DFT-PBEsol predicts that a (11$\bar{2}$0)-oriented surface of Mg$_{2}$BiN in #166 (9.9 Å thick film) has a work function φ of 4.17 eV.

HSE06+D3 gives WMoS3Se in P2/m a lattice constant a of 5.488 Å, a b of 3.169 Å, a c-axis length of 12.71 Å, a calculated density of 6.832 g/cm^3, a mean nearest-neighbour (NN) spacing of 2.404 Å and a β (conventional cell) of 90.45 deg.

PET-OMat-S (machine-learned potential) predicts that V$_{2}$PdAgS$_{4}$ in #164 has a V/N of 16.7 Å3/atom.

hybrid DFT (HSE06) predicts that a neutral vanadium vacancy defect (4-fold site) in V$_{4}$C$_{3}$ in #65 (cell size N$_{atoms}$ = 28) has a DOS near E$_{F}$ (about ±0.4 eV) of 0.420 states/eV per atom.

DFT-PBEsol gives the (001) surface of TbB12 in Fm-3m (7.4 Å film) a DOS near E$_{F}$ (about ±0.2 eV) of 0.615 states/eV per atom and a maximum local spin moment of 5.867 Bohr magnetons.

r2SCAN+D3(BJ) predicts that a neutral sulfur interstitial in ordered TaWS$_{0.5}$Se$_{3.5}$ in #156 (cell size N$_{atoms}$ = 36) has a DOS near E$_{F}$ (about ±0.4 eV) of 0.360 states/eV per atom.

PET-OMat-S (machine-learned potential) gives a (10$\bar{1}$0)-oriented surface of Co$_{3}$Zn in #166 (5.8 Å thick film) a γ$_{surf}$ of 1.92 J m-2.

PBEsol+DMFT predicts that Co$_{4}$InS$_{8}$ in #216 has a highest long-lived on-site d-electron moment in the paramagnetic (PM) phase of 0.141 Bohr magnetons and a highest instantaneous on-site magnetic moment of the d electrons of 1.321 Bohr magnetons.